{"formula": "the Σ9 (111)/(-1-15)[1-10] asymmetric tilt grain boundary in fcc Au", "xc": "r2SCAN", "minimum Au-Au distance [Å]": 2.76}